{"formula": "orthorhombic Ba₂SrTi₃O₉", "sg": "Cmmm, orthorhombic", "xc": "DFT (PBEsol)", "mean electron mass [electron masses]": 0.56}